Simulation summary

Compound & Space group & System & Method & Result \\
\hline
silver bifluoride & No. 166 & 12 GPa & PW91 & computed smallest direct gap 1.845 eV \\
RbLiCu$_{2}$Te$_{2}$ & No. 164 & - & WC & energy of formation -0.54 eV/atom \\
YGe$_{2}$SbTe$_{5}$ & No. 156 & -1.5% equibiaxial strain in (0001) & HSE06@PBE & computed band gap 0.77 eV \\
ordered W$_{0.5}$Mo$_{0.5}$O$_{3}$ & No. 139 & -1.5% equibiaxial strain in (100) & SevenNet-l3i5 (machine-learned potential) & energy relative to the unstrained cell 7.974 meV/atom; mean in-plane stress, positive in tension -6.060 GPa \\
NbSi$_{4}$C$_{3}$Ge$_{2}$ & No. 156 & 6 GPa & WC & computed band gap 0.00 eV \\
antifluorite K2PtCl6 & Fm-3m & - & HSE06@PBE & computed band gap 3.20 eV \\
HfPtS$_{4}$ & No. 10 & -3.6% equibiaxial strain in (100) & r2SCAN+rVV10 & volume 19.7 Å³/atom \\
Pb2SnSe3 & Immm & - & DFT-PBEsol & density 7.702 g/cm³; mean distance to the nearest neighbour 3.002 Å; lattice constant a 4.274 Å; lattice constant b 6.051 Å; lattice constant c 12.84 Å; mean distance from the Se site to its 6 nearest neighbours 3.025 Å \\
CuZn5O6 & Cm & - & MACE-MPA-0 (machine-learned potential) & lowest optical phonon at the zone centre (negative if imaginary) 73.71 cm⁻¹ \\
ordered Sn$_{0.5}$Si$_{0.125}$Ge$_{0.375}$ & No. 6 & - & DFT-PBE & volume 29.4 Å³/atom \\
ordered In$_{0.6}$Al$_{0.4}$As & No. 160 & - & PET-OMat-S (machine-learned potential) & energy of formation -0.31 eV/atom \\
Tl2OsCl3Br3 & Fmm2 & +1.2% biaxial strain in the (001) plane & DFT-PBEsol & density of states within about 0.2 eV of the Fermi level 0.498 states/eV per atom; spin polarisation near the Fermi level -95.07 %; largest spin moment on one atom 1.249 μB; energy relative to the unstrained cell 0.451 meV/atom; mean in-plane stress, positive in tension 0.292 GPa \\
calcium fluoride & No. 26 & shear strain of +1.12% between the [100] and [010] directions & revPBE & energy relative to the unstrained cell 0.010 meV/atom; shear stress 0.031 GPa \\
Sn$_{2}$AsF & No. 31 & 0.5 GPa & rev-vdW-DF2 & volume 25.0 Å³/atom \\
AgNa$_{7}$O$_{4}$ & No. 166 & - & DFT-PBE & volume 21.0 Å³/atom \\
ordered In$_{0.5}$Al$_{0.5}$N & No. 156 & - & DFT (LDA) & energy of formation -0.88 eV/atom \\